Calculated properties

r2SCANh gives Lu12BiTa3O28 (P2) a magnetic moment of 0.00 μB per atom.

r2SCAN+rVV10 predicts that Sr8Au2Se7 (R-3m) has a magnetic moment of 0.00 μB per atom.

HSE06 predicts that Rb3MgScHfO6 (P-6c2, hexagonal) has a theoretical least direct gap of 5.50 eV.

HSE06 gives Hf2CN (R-3m) a theoretical band gap of 0.00 eV.

r²SCAN predicts that intermetallic MgPt3Sn5 (Imm2, orthorhombic) has a density of 10.14 g/cm³, an energy above competing phases of 6 meV/atom, a cohesive energy of 4.47 eV/atom and a states at Fermi level of 0.30 per eV per atom.

r²SCAN gives the (211) surface of Mo3Zn2N (P4132) a work function of 4.08 eV.

r²SCAN gives AgCuSn5Te7 (P1) a magnetic moment of 0.00 μB per atom.

r²SCAN predicts that Ca2Ir3Ge5 (calcium iridium germanide) (C2/c, monoclinic) has a formation energy of -0.65 eV per atom.

r²SCAN gives the (100) surface of CoCu2Ga7 (P4/mnc) (no spin) a surface energy of 0.88 J/m².

r2SCAN+rVV10 predicts that Hf2B3Sb (C2/m, monoclinic) (non-spin-polarized) has a volume of 13.8 Å³ per atom.

r2SCAN+rVV10 gives intermetallic VGa3 (I4/mmm, tetragonal) a volume of 14.2 Å³ per atom.

PBEsol gives Sc2ZrTi2N5 (scandium zirconium titanium nitride) (R-3m, rhombohedral) a bulk modulus of 256 GPa.